Simulation summary

| formula | space group | system | theory | remark | work function φ [eV] |
|---|---|---|---|---|---|
| TaS2 | - | free-standing 2D crystal | DFT (PBEsol) | - | 6.02 |
| GeCSi6 | Cm | (010) surface, 7.4 Å film | DFT (PBEsol) | - | 4.82 |
| TiCl3 | - | Pb atom occupying a Ti lattice site (Pb_Ti) in a sheet, doped with 25% lead | DFT (PBE) | - | 5.38 |
| CuSe | P4/nmm | free-standing 2D crystal, number of layers: 1 | PBE+D3(BJ) | - | 5.64 |
| (001)-oriented Mo2TiSi6 surface | C222 | 12.9 Å thick | DFT (PBE) | - | 4.18 |
| (10-11)-oriented GeSb2Te4 surface | R-3m | 3.8 Å thick | DFT (LDA) | - | 5.11 |
| (100)-oriented Sr4As2O surface | I4/mmm | 12.2 Å thick | DFT (PBE) | - | 2.82 |
| SnCuO2 | P4mm | sheet, 1 layer | PBE+D3 | doubtful | 4.80 |